Calculated properties

Al3GaP3As [Amm2]
functional: GFN1-xTB (tight binding)
ΔE_mix vs. Amm2 Ga4P3As and Amm2 Al4P3As: -31.80 meV/atom